First-principles data

rock-salt zirconium nitride(1 0 0) surface, slab: large by r²SCAN -> E_ad of H using r²SCAN -0.28 eV
10H-silicon carbide in No. 156 by r2SCAN+rVV10 -> net magnetic moment μ 0.00 μ_B/atom
AlScTe in No. 129 by r²SCAN -> G 30 GPa, elastic modulus (E) 78 GPa
TiHf₂O₆ in No. 14 by r²SCAN -> bulk elastic modulus 203 GPa
BeSi₄O₉ in No. 5 by derived from a search for surface states (r2SCAN) (remark: may differ on a face or cut of like energy) -> surface band gap as a percentage of the bulk gap at the semi-local level 88 %
Al₄CON₂ in No. 121 by r²SCAN -> net magnetic moment μ 0.00 μ_B/atom
TaSiAs in No. 129 by r²SCAN -> bulk elastic modulus 170 GPa
W₃SeS₅ in No. 12 by HSE06+D3 -> net magnetic moment μ 0.00 μ_B/atom